DFT (r2SCAN) predicts that Au₂La₃Si₃ [Cmcm] has a L* of 74, a CIELAB a* of 0.00, a CIE b* of 4 and a metric chroma C*ab of 4.